Q: What does DFT-HSE06 give for tetragonal intermetallic NiIn5 (space group I4/mcm)?
A: The calculated band gap Eg is 0.00 eV.

Task: estimate the DFT-r2SCAN result for monoclinic Cs2CaCd2S4 (cesium calcium cadmium sulfide) (space group C2/m).
Answer: calculated band gap Eg 2.46 eV